{"compound": "Ta3V3Nb", "space_group": "R-3", "method": "DFT (LDA)", "remark": "doubtful: it includes the strain energy of another functional's geometry", "alloy formation enthalpy from the R-3 parent compounds Ta6Nb and V6Nb [meV atom⁻¹]": 20.83}